Simulation summary

compound, space group, method, remark, formation energy per atom [eV atom⁻¹]
trigonal HfTiTaN3, #156, DFT-r2SCAN, doubtful: it includes the strain energy of another functional's geometry, -1.59
tetragonal GdRu2Ge2, #139, DFT-r2SCAN, -, -0.69
cubic CaCdCo4O8, #216, DFT-PBEsol, doubtful: it includes the strain energy of another functional's geometry, -1.34
orthorhombic Pb2ZrTiO6, #25, DFT-PBE, -, -2.40